First-principles data

[DFT-HSE06] O-site N dopant in amorphous InGaZnO (In/Ga/Zn = 1/3/2) (remark: a learned potential made the glass; not checked against measurements, and a related check on crystals missed): standard deviation over sites of the transition level (+1/-1) = 0.19 eV, standard deviation over sites of the transition level above valence band (+1/-1) = 0.16 eV